Calculated properties

crystal  space group  method  calculated largest energy gap near the Fermi level [eV]  calculated highest occupied to lowest unoccupied eigenvalue gap [eV]
GeAl2O4  Ama2  MS2  4.341  4.341